Calculated properties

crystal; case; theory; result
the gas-phase abstraction Rh(EtCp)(cod) + OH → Rh(cyclo[C(CH2CH2)CHCHCHCH])(cod) + H2O; cod: 1,5-cyclooctadiene; ωB97X-D3(BJ); "molar activation entropy from infinitely separated reactants along the doublet reaction path at 1 bar and 298 K -116.8 J/(mol K); ΔZPVE from the separated reactants to the doublet TS -7.6 kJ/mol"
the gas-phase protolysis SiBr3OCH3 + CH3OH → SiBr2(OCH3)2 + HBr; -; ωB97X-D3(BJ); "entropy of the singlet transition state relative to the separated reactants at 298 K and 1 bar -180.8 J/(mol K); zero-point energy of the singlet transition state relative to the separated reactants 4.5 kJ/mol"
the gas-phase oxidative addition Ru(Me-amd)2(CO) + SiH2Cl2 → Ru(Me-amd)2(SiH2Cl)Cl(CO); Me-amd: N,N'-dimethylacetamidinate; ωB97X-D3(BJ); "entropy of the singlet transition state relative to the separated reactants at 298 K and 1 bar -214.2 J/(mol K); zero-point energy of the singlet transition state relative to the separated reactants 10.2 kJ/mol"
protonolysis reaction GaFI2(g) + HI(g) → GaI3(g) + HF(g); -; ωB97X-D3(BJ); "entropy of the singlet transition state relative to the separated reactants at 298 K and 1 bar -149.2 J/(mol K); zero-point energy of the singlet transition state relative to the separated reactants 0.2 kJ/mol"